formula & symmetry & method & result \\
\hline
Cs4Ge(P2S6)2 & C2/c & r²SCAN+rVV10 & field gradient Vzz (Ge) -3.49 ×10²¹ V/m²; field gradient's asymmetry (Ge) 0.67; quadrupole coupling size (Ge) 16.5 MHz; highest NQR line (Ge) 2.65 MHz \\
AgSeS & R3m, #160 & DFT (r2SCAN) & field gradient Vzz (Se) 40.4 ×10²¹ V/m²; field gradient's asymmetry (Se) 0.00; field gradient Vzz (S) 16.4 ×10²¹ V/m²; field gradient's asymmetry (S) 0.00; quadrupole coupling size (S) 27.6 MHz; highest NQR line (S) 13.8 MHz \\
Cu3MgMn4O12 & Im-3, #204 & r²SCAN+U & field gradient Vzz (Cu) -8.97 ×10²¹ V/m²; field gradient's asymmetry (Cu) 0.24; quadrupole coupling size (Cu) 47.7 MHz; highest NQR line (Cu) 24.1 MHz; field gradient Vzz (Mg) 0.00 ×10²¹ V/m²; field gradient Vzz (Mn) -1.46 ×10²¹ V/m² \\
Ca5Cu2Ga & I4/mcm & DFT (r2SCAN) & field gradient Vzz (Cu) -2.31 ×10²¹ V/m²; field gradient's asymmetry (Cu) 0.47; quadrupole coupling size (Cu) 12.3 MHz; highest NQR line (Cu) 6.37 MHz; field gradient Vzz (Ga) 1.07 ×10²¹ V/m²; field gradient's asymmetry (Ga) 0.00 \\
Mn2Al3 & I4/mmm, #139 & DFT (r2SCAN) & field gradient Vzz (Mn) 4.73 ×10²¹ V/m²; field gradient's asymmetry (Mn) 0.00; quadrupole coupling size (Mn) 37.7 MHz; highest NQR line (Mn) 11.3 MHz \\
K2AgCl3F & Immm & r²SCAN+rVV10 & field gradient Vzz (F) 17.0 ×10²¹ V/m²; field gradient's asymmetry (F) 0.03 \\
Ge3Te2Se & P3m1, #156 & r²SCAN+rVV10 & field gradient Vzz (Se) -8.71 ×10²¹ V/m²; field gradient's asymmetry (Se) 0.00 \\
Ti2RhPdCu2Al2 & P-4m2, #115 & DFT (r2SCAN) & field gradient Vzz (Ti) -0.70 ×10²¹ V/m²; field gradient's asymmetry (Ti) 0.96; quadrupole coupling size (Ti) 4.16 MHz; highest NQR line (Ti) 0.802 MHz; field gradient Vzz (Rh) 0.30 ×10²¹ V/m²; field gradient's asymmetry (Rh) 0.00 \\
Y2Ir4AlSn3 & P-4m2 & DFT (r2SCAN) & field gradient Vzz (Y) 3.15 ×10²¹ V/m²; field gradient's asymmetry (Y) 0.27; field gradient Vzz (Al) -0.79 ×10²¹ V/m²; field gradient's asymmetry (Al) 0.00; quadrupole coupling size (Al) 2.79 MHz; highest NQR line (Al) 0.836 MHz \\
RbMn2PuBr8 & P-3, #147 & r²SCAN+U & field gradient Vzz (Rb) 1.65 ×10²¹ V/m²; field gradient's asymmetry (Rb) 0.01; quadrupole coupling size (Rb) 5.31 MHz; highest NQR line (Rb) 2.66 MHz; field gradient Vzz (Mn) -3.47 ×10²¹ V/m²; field gradient's asymmetry (Mn) 0.03 \\
ScAl2Ge & I4/mmm, #139 & DFT (r2SCAN) & field gradient Vzz (Sc) -0.84 ×10²¹ V/m²; field gradient's asymmetry (Sc) 0.00; quadrupole coupling size (Sc) 4.46 MHz; highest NQR line (Sc) 0.956 MHz; field gradient Vzz (Al) 0.27 ×10²¹ V/m²; field gradient's asymmetry (Al) 0.00 \\
Sc6MgAg5 & Immm, #71 & DFT (r2SCAN) & field gradient Vzz (Mg) -0.35 ×10²¹ V/m²; field gradient's asymmetry (Mg) 0.69; quadrupole coupling size (Mg) 1.69 MHz; highest NQR line (Mg) 0.471 MHz \\
Ba3PdSn2O9 & P-3m1, #164 & DFT (r2SCAN) & field gradient Vzz (Sn) 0.107 ×10²¹ V/m²; field gradient's asymmetry (Sn) 0.00 \\
Ba2Pd3P & Pmm2, #25 & DFT (r2SCAN) & field gradient Vzz (P) -3.75 ×10²¹ V/m²; field gradient's asymmetry (P) 0.61 \\
SrIrSi2 & Cmcm, #63 & DFT (r2SCAN) & field gradient Vzz (Sr) 2.94 ×10²¹ V/m²; field gradient's asymmetry (Sr) 0.18; quadrupole coupling size (Sr) 21.7 MHz; highest NQR line (Sr) 3.61 MHz \\
SrFe3Cr9O19 & P6_3/mmc, #194 & r²SCAN+U & field gradient Vzz (Sr) -4.68 ×10²¹ V/m²; field gradient's asymmetry (Sr) 0.00; quadrupole coupling size (Sr) 34.5 MHz; highest NQR line (Sr) 5.75 MHz \\